| crystal | system | theory | remark | integrated spin density in charge state -3 [Bohr magnetons] |
|---|---|---|---|---|
| Si vacancy with N in place of C beside it near the interface of SiO2 on the polar faces of 4H-SiC | 3.2 Å deep in 4H-SiC, interface 1, Si-face (0001) 4H-SiC/SiO₂ | hybrid DFT (HSE06) | one site in one model | 0.00 |